Simulation summary

Formula; Space group; Theory; Cell volume per atom [Å³ per atom]
Ga3B3As4Bi2; P3m1, #156; r2SCAN; 21.0
TiHf2Zr3Ge2P; Ama2, #40; MACE-MPA-0 (machine-learned potential); 18.5
Pb4H6Cl10Si4; P-1, #2; r2SCAN+D3(BJ); 25.6
ZnHgSSe; P2/m, #10; PBEsol; 19.5